DFT results

PBEsol on r2SCAN geometries gives tungsten impurity atoms dissolved in Ni₃Si (Pm-3m) (rich limits from the elemental reference phases or the onset of spontaneous vacancy formation, neglecting secondary compound phases) (remark: the same calculation in r2SCAN missed its lab check; this route is in doubt) a Ni-rich equilibrium activation enthalpy of diffusion via V_Ni, with its most stable site as the zero of energy of 4.65 eV and an activation energy for Ni-vacancy-mediated diffusion at equilibrium under Si-rich conditions, referenced to the most stable site of 1.75 eV.